Calculated properties

hybrid DFT (HSE06) predicts that the yttrium–fluorine complex (YZr–FO) in HZO (space group #7) (polar orthorhombic phase, Hf and Zr in alternate (001) planes, charge -1, spin 1/2, on the O site with 1 Hf and 2 Zr at a mean 2.11 Å, about C1 symmetry, nucleus: Zr with 7 O at 2.07 to 2.22 Å, 3.33 Å from the atom with the most spin) (remark: this charge is never the stable one) has a spin density integrated over the atom's Voronoi cell of 0.089 electrons, a local s-channel spin population (PAW-sphere projection) of 0.007 electrons and a d-orbital spin population in the atom's PAW sphere of 0.064 electrons.
DD-PBE0 on HSE06 geometries predicts that the fluorine–fluorine complex (FO–FO) in ferroelectric orthorhombic hafnium oxide (charge -1, spin 1/2, on the O site with 3 Hf at a mean 2.10 Å and the O site with 4 Hf at a mean 2.18 Å, about C1 symmetry, nucleus: Hf with 6 O at 2.07 to 2.42 Å, with the most spin) (remark: this charge is never the stable one; the electron may be partly the host's own) has a spin density integrated over the atom's Voronoi cell of 0.201 electrons.